First-principles data

amorphous In-Ga-Zn-O (In:Ga:Zn = 1:1:4), O atom (bonded to 1 In and 3 Zn at 1.90 to 2.34 Å), no defects, quench #5 / LAK on r2SCAN geometries (remark: such values missed their lab check; a learned potential made the glass; the sign means little, as η is near 1) / ¹⁷O QCC (C_Q): 3.51 MHz
bilayer of GaSe-type Ga2SSe (S-Ga-Ga-Se from the bottom) on ZrS2 midway between AbC AbbA and AbC BccB stacking, stacking written from the bottom layer up, anion sites capitalized, lattice mismatch fully accommodated by strain / optB86b-vdW (remark: not checked against measurements; sensitive to the choice of valence shells) / energy relative to AbC AbbA stacking: 23.33 meV per unit cell / vertical distance between the nearest atomic planes of adjacent layers: 3.135 angstrom
single Mg adatom at a densely packed step edge of Al(100) / transition-state theory on PBEsol with r2SCAN+rVV10's prefactor (remark: the same calculation in r2SCAN+rVV10 missed its lab check on barriers; the prefactor is assumed, and may be tenfold off) / exchange-mediated step-descent rate per path, 25 °C: 68000 s⁻¹ / exchange-mediated step-descent rate per path, 100 °C: 2.8e+06 s⁻¹ / exchange-mediated step-descent rate per path, 250 °C: 1.9e+08 s⁻¹ / exchange-mediated step-descent rate per path, 400 °C: 2e+09 s⁻¹
CH3CH* → CH3* + CH* on aluminum-terminated D0₂₃-phase ZrAl3(110) / harmonic transition-state theory on rev-vdW-DF2 (remark: this method missed its lab check on barriers) / log10(k1/s⁻¹), forward step, T = 200 °C: -5.5 / log10(k1/s⁻¹), forward step, T = 300 °C: -2.3 / log10(k1/s⁻¹), forward step, T = 400 °C: 0.1 / log10 of the reverse rate constant in s⁻¹ at 300 °C, per site at unit coverages: -2.4